Calculated properties

We ran rVV10 on Pd2Ge3 (Pnma) and found that its density of states within about 0.4 eV of the Fermi level is 0.261 states/eV per atom.

We ran DFT (r2SCAN) on a Hg atom occupying a Ga lattice site (Hg_Ga) in cubic Zr6GaBi (Pm-3, no. 200) (1/4 substitution) and found that its lattice constant a is 5.611 Å, its mean distance from the doped site to its 12 nearest neighbours is 3.175 Å and its change in volume per atom is 0.604 %.

When orthorhombic K2HfH4F2 (Amm2, no. 38) is calculated with hybrid DFT (HSE06) (remark: doubtful: it includes the strain energy of another functional's geometry), the energy of formation is -1.44 eV/atom.

When the tetragonal CaNi2SiAs(1 0 0) surface (I4mm, no. 107) (t_film = 6.0 Å) is calculated with DFT (r2SCAN), the density of states within about 0.2 eV of the Fermi level is 0.589 states/eV per atom.

We ran PET-OMat-S (machine-learned potential) on ZrNbFe4 (F-43m) and found that its energy of formation is -0.20 eV/atom.

When the monoclinic Sr2Ag2Ge(1 0 0) surface (C2/c, no. 15) (t_film = 9.8 Å) is calculated with DFT (r2SCAN), the work function is 2.32 eV.

When a Se atom occupying a Sn lattice site (Se_Sn) in tetragonal SnS2 (I41/amd, no. 141) (1/8 substitution) is calculated with evGW0@r2SCAN, the calculated widest gap near the Fermi level is 1.776 eV and the calculated gap between filled and empty levels is 1.776 eV. Experimentally, SnS2 (P-3m1) has a band gap of 2.1 eV (n-type).

We ran r2SCAN+SOC on Ge substituting for Al (site 2 of 2) in In4GaAl3P8 (Cm) (1 in 6) (remark: doubtful: it includes the strain energy of another functional's geometry) and found that its substitution energy is 2.36 eV.

We ran r2SCAN+SOC on the cubic ZrAg2In(1 1 0) surface (Fm-3m, no. 225) (t_film = 4.7 Å) and found that its surface energy is 1.10 J/m2.

We ran PET-OMat-S+D3(BJ) (machine-learned potential) on Na3FeSiCO7 (P21/m) (remark: not the ground state) and found that its bulk modulus is 75 GPa.

When a neutral Cd-site vacancy (V_Cd) (site 1 of 2) in monoclinic MgCd2Te3 (P21, no. 4) (simulation box of 24 atoms) is calculated with AM05 (remark: doubtful: the moment doesn't fit the electron count, so bands are partly filled on this k-mesh), the net spin moment of the cell is 0.936 μB and the largest spin moment on one atom is 0.118 μB.

When Cd substituting for Al in BaCuZnAl (R3m) (1 in 8) is calculated with N12 (remark: doubtful: it includes the strain energy of another functional's geometry), the substitution energy is 0.33 eV.

We ran HISS on rhombohedral HoTlSe2 (R-3m, no. 166) (remark: doubtful) and found that its calculated band gap is 1.64 eV.

We ran r2SCAN+D3(BJ)-ATM on a neutral Sn-on-Zn antisite defect (Sn_Zn) (6-fold site) in monoclinic Zn4SnGeO8 (C2/m, no. 12) (supercell size: 28 atoms, reference: pure elements) and found that its defect formation energy is 3.20 eV.

We ran DFT (r2SCAN) on rhombohedral La4Cs4SeS3Te4 (R3m, no. 160) and found that its energy of formation is -1.95 eV/atom.

When the tetragonal GdOCl(1 0 0) surface (P4/nmm, no. 129) (t_film = 3.9 Å) is calculated with HSE03, the ionization energy is 7.81 eV.

We ran DFT (LDA) on a neutral O-site vacancy (V_O) (site 4 of 4) in trigonal Mg4SnSiO8 (P3m1, no. 156) (simulation box of 42 atoms) and found that its calculated widest gap near the Fermi level is 2.168 eV and its calculated gap between filled and empty levels is 2.168 eV.

We ran DFT-PBEsol on a neutral N-site vacancy (V_N) in hexagonal NbN (P-62m, no. 189) (supercell of 36 atoms, under nitrogen-rich conditions) and found that its defect formation energy is 3.44 eV.

We ran DFT-PBEsol on LiBaBiICl5 (P1) and found that its mean distance from I to its 3 nearest neighbours is 3.301 Å.

When an Al atom occupying a Ge lattice site (Al_Ge) in orthorhombic FeGaGe (Fddd, no. 70) (1/12 substitution) is calculated with DFT-PBEsol, the substitution energy is -0.34 eV.

We ran hybrid DFT (HSE06) on an Y atom occupying a Nb lattice site (Y_Nb) (6-fold site) in tetragonal Nb3B2 (P4/mbm, no. 127) (1/18 substitution) and found that its substitution energy is 2.89 eV.

When V4CrRh (P2/m) is calculated with hybrid DFT (HSE06), the calculated band gap is 0.00 eV.

When Pb2FeBiO6 (C2/m) is calculated with PBEsol+DMFT (remark: not the ground state), the largest lasting moment of a d shell in the paramagnet is 3.064 μB and the largest instantaneous moment of a d shell is 3.304 μB.

We ran DFT (r2SCAN) on a Ga atom occupying a B lattice site (Ga_B) in orthorhombic RuB2 (6.25% Ga doping) (remark: doubtful) and found that its mean distance from the doped site to its 3 nearest neighbours is 2.120 Å.

When a neutral Ba vacancy in BaMg5Ga2 (Immm) (32-atom cell, from the pure elements) is calculated with hybrid DFT (HSE06) (remark: doubtful: it includes the strain energy of another functional's geometry), the defect formation energy is 3.13 eV.

We ran SevenNet-l3i5 (machine-learned potential) on the orthorhombic LaZn4(1 1 0) surface (Cmcm, no. 63) (t_film = 15.9 Å) (remark: doubtful) and found that its surface energy is 0.67 J/m2.

We ran HSEsol on the (100) surface of NaZnAsO4 (I-4) (12.8 Å film) and found that its electron affinity is 3.84 eV.

We ran vdW-DF-cx on a Zn atom occupying an Au lattice site (Zn_Au) in hexagonal NaAuTe (P63/mmc, no. 194) (1/8 substitution) and found that its calculated gap between filled and empty levels is 0.000 eV.

We ran DFT (r2SCAN) on Ir2S3 (Pbcn) and found that its volume is 15.9 Å³/atom.

We ran SevenNet-l3i5 (machine-learned potential) on a neutral Sn-site vacancy (V_Sn) in tetragonal CoPt6Sn (P4/mmm, no. 123) (supercell size: 32 atoms, reference: pure elements) and found that its defect formation energy is 2.01 eV.

When the hexagonal LaIrSn(10-10) surface (P-62m, no. 189) (t_film = 19.3 Å) is calculated with DFT (r2SCAN), the work function is 2.80 eV.

When tetragonal Ti4Nb3 (I4/mmm, no. 139) is calculated with HSEsol, the calculated band gap is 0.00 eV.